First-principles data

We ran PBE+D3 on Ca2AgGe [P4/mmm] and found that its volume is 24.0 Å³/atom. When In3AlP2As2 [R3m] is calculated with PBE, the mean electron mass is 0.03 m_e.